| Crystal | Space group | Case | Method | Remark | Formation energy [eV atom⁻¹] | measured |
|---|---|---|---|---|---|---|
| PuIn₂ | P6/mmm, #191 | - | rev-vdW-DF2 | not the ground state; doubtful: it includes the strain energy of another functional's geometry | -0.3 | - |
| Pb₃Zn₃S₂Te₄ | P4mm, #99 | - | r²SCAN | - | -0.3 | - |
| V5ReRu4 | P4/mmm | - | rev-vdW-DF2 | - | -0.2 | - |
| VNb₂TiN₄ | P3m1, #156 | - | GGA-PBEsol | - | -1.3 | - |
| Ti2Br5Cl | Amm2 | - | SOGGA | doubtful: it includes the strain energy of another functional's geometry | -1.4 | - |
| wurtzite ZnSe | P6₃mc, #186 | - | r²SCAN | - | -0.8 | ZnSe (F-43m): formation enthalpy = -163 kJ/mol, or -0.845 eV/atom (298 K) |
| Ta₂AsP | Imm2, #44 | Imm2 site ordering, fraction of unlike pairs = 17% | r²SCAN | - | -0.8 | - |
| Zr₄Te₅S | C2/m, #12 | - | PET-MAD-S 1.6 (machine-learned potential) | - | -1.2 | - |